Computed values

Task: estimate the LAK on r²SCAN geometries result for an In atom (neighbours O at 2.08, 2.09, 2.23, 2.23 and 2.25 Å; nearest metal Zn at 3.08 Å; 2.18 Å from the defect) at an O vacancy (charge +1; the missing O was bonded to 1 In and 2 Ga; nearest metals Ga at 1.7 Å, In at 2.2 Å, Ga at 2.5 Å, Zn at 3.0 Å and Ga at 3.5 Å) in amorphous InGaZnO4 of low density (5.53 g/cm³) (remark: not checked against measurements; a learned potential made the glass; it may ionize in a larger cell; the isotropic part lacks core polarization; this form is never the stable one in HSE06).
Answer: isotropic ¹¹⁵In hyperfine coupling 539 MHz, principal ¹¹⁵In hyperfine value (smallest in size) 511 MHz, principal ¹¹⁵In hyperfine value (middle in size) 513 MHz and principal ¹¹⁵In hyperfine value (largest in size) 594 MHz

Task: estimate the r2SCAN meta-GGA result for an In atom (neighbours O at 2.08, 2.08, 2.13, 2.13 and 2.18 Å; nearest metal Zn at 2.98 Å; 3.24 Å from the defect) at interstitial H (charge 0; as H on metal; nearest metals Zn at 1.8 Å, Zn at 1.8 Å, Zn at 1.9 Å, Zn at 2.8 Å and In at 3.2 Å) in a-In-Zn-O (cation ratio In:Zn = 1:2) (remark: a learned potential made the glass; this method's Ga and In couplings were 30 to 70% too small in two measured radicals; the isotropic part lacks core polarization; this form is never the stable one in HSE06).
Answer: isotropic ¹¹⁵In hyperfine coupling -33.1 MHz, principal ¹¹⁵In hyperfine value (smallest in size) -32.7 MHz, principal ¹¹⁵In hyperfine value (middle in size) -33.1 MHz and principal ¹¹⁵In hyperfine value (largest in size) -33.4 MHz